* Ta2Nb5V5 (P2/c, monoclinic), 2 + 2 superlattice: DFT (r2SCAN) mean distance from V to its 8 nearest neighbours 2.701 Å, mean distance from Nb to its 8 nearest neighbours 2.810 Å